Simulation summary

[GGA-PBEsol] low-cristobalite SiO2(101) (single-silanol coverage: 4.9 nm⁻²), band of the O-H stretch of hydrogen-bonded OH bonded to Hf (one mode per cell) at the reacting site after the step O-Hf(C5H5)(NMe2)(OH)* + H2O → O-Hf(C5H5)(OH)2* + HNMe2 (earlier: HfCp(NMe2)3 binds at O-H and loses NMe2 as HNMe2, then H2O replaces the grafted group's NMe2 with OH, releasing HNMe2), 1.6 nm² cell (remark: such values missed their lab check in r2SCAN+rVV10; the product may have lower forms): wave number (harmonic) = 3403 cm-1